Computed values

crystal, system, method, remark, optical permittivity along a, optical permittivity along b, optical permittivity along c
perovskite BaZrO3 with 2 substitutional Er_Zr and 1 V_O in 8 formula units, "most stable configuration found, relaxed to zero stress, Pmm2, a_pc ≤ b_pc ≤ c_pc", DFT-LDA, the same calculation in PBEsol on the r2SCAN+rVV10 structure missed its lab check, 4.78, 4.70, 4.79
rock-salt MgO with 2 Y for Mg and 1 Mg vacancy in 16 formula units, "lowest arrangement found, stress-free, space group C2, pseudocubic axes a ≤ b ≤ c", GGA-PBEsol, the same calculation in PBEsol on the r2SCAN+rVV10 structure missed its lab check, 3.43, 3.43, 3.43
rutile TiO2 with 1 Ti replaced by La and 1 O by Cl in a supercell of 16 formula units, "lowest in energy of the arrangements tried, relaxed to σ_ij = 0, P1 space group, indexed on the ideal rutile cell with a ≤ b", DFT-LDA, the same calculation in PBEsol on the r2SCAN+rVV10 structure missed its lab check; the rutile cell can't hold a distortion that may lower it, 6.49, 6.54, 7.80
perovskite BaZrO3 with 1 Zr for Ba and 1 Ba vacancy in 8 formula units, "lowest arrangement found, stress-free, space group Pmm2, pseudocubic axes a ≤ b ≤ c", PBEsol on r²SCAN+rVV10 geometries, this method missed its lab check, 5.03, 4.94, 4.73